## amorphous Ge$_{44}$P$_{14}$Te$_{24}$Se$_{18}$
r2SCAN with HSE06's shift results
remark: a learned potential made the glass
refractive index at 1550 nm: 4.358

## amorphous Si$_{37}$Sb$_{20}$Te$_{43}$
r2SCAN with HSE06's shift results
remark: a learned potential made the glass
refractive index at 1550 nm: 3.866

## amorphous Ge$_{47}$Sn$_{14}$S$_{24}$Te$_{15}$
r2SCAN with HSE06's shift results
remark: a learned potential made the glass
refractive index at 1550 nm: 4.390

## amorphous As5Se95
r2SCAN with HSE06's shift results
remark: a learned potential made the glass
refractive index at 1550 nm: 2.645

## amorphous Ge$_{20}$Se$_{80}$
r2SCAN with HSE06's shift results
remark: a learned potential made the glass
refractive index at 1550 nm: 2.452

## amorphous Ge$_{22}$As$_{6}$Te$_{49}$Se$_{23}$
r2SCAN with HSE06's shift results
remark: a learned potential made the glass
refractive index at 1550 nm: 3.879

## amorphous Ge23Sb18Te48Se11
r2SCAN with HSE06's shift results
remark: a learned potential made the glass
refractive index at 1550 nm: 4.356

## amorphous As$_{26}$Ge$_{22}$Se$_{52}$
r2SCAN with HSE06's shift results
remark: a learned potential made the glass
refractive index at 1550 nm: 2.867

## amorphous Si$_{21}$Te$_{49}$Se$_{30}$
r2SCAN with HSE06's shift results
remark: a learned potential made the glass
refractive index at 1550 nm: 3.136

## amorphous Sb$_{32}$Ga$_{17}$Te$_{51}$
r2SCAN with HSE06's shift results
remark: a learned potential made the glass
refractive index at 1550 nm: 4.317

## amorphous As$_{13}$Ga$_{13}$Ge$_{5}$Te$_{69}$
r2SCAN with HSE06's shift results
remark: a learned potential made the glass
refractive index at 1550 nm: 4.213

## amorphous Ge$_{21}$S$_{79}$
r2SCAN with HSE06's shift results
remark: a learned potential made the glass
refractive index at 1550 nm: 2.057

## amorphous As$_{21}$Ge$_{21}$Se$_{49}$S$_{9}$
r2SCAN with HSE06's shift results
remark: a learned potential made the glass
refractive index at 1550 nm: 2.648

## amorphous Ge$_{48}$Sb$_{20}$Te$_{32}$
r2SCAN with HSE06's shift results
remark: a learned potential made the glass
refractive index at 1550 nm: 5.169

## amorphous Ge$_{35}$Te$_{50}$Se$_{15}$
r2SCAN with HSE06's shift results
remark: a learned potential made the glass
refractive index at 1550 nm: 4.085

## amorphous Ge$_{18}$Te$_{82}$
r2SCAN with HSE06's shift results
remark: a learned potential made the glass
refractive index at 1550 nm: 4.425

## amorphous Ge$_{37}$As$_{17}$Se$_{46}$
r2SCAN with HSE06's shift results
remark: a learned potential made the glass
refractive index at 1550 nm: 3.190

## amorphous Sb$_{26}$P$_{12}$Ge$_{7}$Se$_{55}$
r2SCAN with HSE06's shift results
remark: a learned potential made the glass
refractive index at 1550 nm: 3.136

## amorphous As$_{49}$Ge$_{19}$S$_{32}$
r2SCAN with HSE06's shift results
remark: a learned potential made the glass
refractive index at 1550 nm: 3.119

## amorphous Ge15Se85
r2SCAN with HSE06's shift results
remark: a learned potential made the glass
refractive index at 1550 nm: 2.572

## amorphous As$_{26}$Ga$_{24}$Te$_{50}$
r2SCAN with HSE06's shift results
remark: a learned potential made the glass
refractive index at 1550 nm: 3.712

## amorphous Ge$_{27}$Te$_{56}$Se$_{17}$
r2SCAN with HSE06's shift results
remark: a learned potential made the glass
refractive index at 1550 nm: 3.821

## amorphous Ge$_{26}$As$_{20}$Sb$_{16}$Te$_{38}$
r2SCAN with HSE06's shift results
remark: a learned potential made the glass
refractive index at 1550 nm: 4.968

## amorphous Ge$_{43}$Te$_{36}$Se$_{21}$
r2SCAN with HSE06's shift results
remark: a learned potential made the glass
refractive index at 1550 nm: 3.996

## amorphous Ge$_{39}$Si$_{30}$Se$_{31}$
r2SCAN with HSE06's shift results
remark: a learned potential made the glass
refractive index at 1550 nm: 3.894

## amorphous Ge$_{17}$Si$_{14}$Se$_{57}$Te$_{12}$
r2SCAN with HSE06's shift results
remark: a learned potential made the glass
refractive index at 1550 nm: 2.519

## amorphous Ga30Ge8Te54Se8
r2SCAN with HSE06's shift results
remark: a learned potential made the glass
refractive index at 1550 nm: 3.673

## amorphous As22Ge17Se61
r2SCAN with HSE06's shift results
remark: a learned potential made the glass
refractive index at 1550 nm: 2.673

## amorphous As$_{15}$S$_{85}$
r2SCAN with HSE06's shift results
remark: a learned potential made the glass
refractive index at 1550 nm: 2.159

## amorphous In$_{20}$Si$_{16}$Se$_{64}$
r2SCAN with HSE06's shift results
remark: a learned potential made the glass
refractive index at 1550 nm: 2.414

## amorphous Sb$_{38}$As$_{25}$Se$_{37}$
r2SCAN with HSE06's shift results
remark: a learned potential made the glass
refractive index at 1550 nm: 4.077

## amorphous Ge$_{28}$Si$_{20}$Te$_{30}$Se$_{22}$
r2SCAN with HSE06's shift results
remark: a learned potential made the glass
refractive index at 1550 nm: 3.397